Simulation summary

PET-OMat-S (machine-learned potential) gives shandite-type Ni3Sn2S2 in R-3m (+1% biaxial strain in the (10-10) plane) a strain energy E_s of 1.299 meV per atom and an average in-plane normal stress (+ tensile, − compressive) of 1.213 GPa.

MACE-MPA-0+D3(BJ) (machine-learned potential) gives B2NAs in P-4m2, no. 115 (-1% (110) biaxial strain) (remark: doubtful: it relaxed to a cell whose proportions differ from the given one's by over 8%) a strain energy E_s of 2.282 meV per atom and an average in-plane normal stress (+ tensile, − compressive) of -3.828 GPa.

PET-OMat-S (machine-learned potential) gives orthorhombic MgGeN2 (-1.5% (001) biaxial strain) a strain energy E_s of 5.740 meV per atom and an average in-plane normal stress (+ tensile, − compressive) of -5.209 GPa.

GGA-PBEsol gives Hg2Nb2O7 in Fd-3m (+0.5% biaxial strain in the (001) plane) a strain energy E_s of 0.505 meV per atom and an average in-plane normal stress (+ tensile, − compressive) of 1.211 GPa.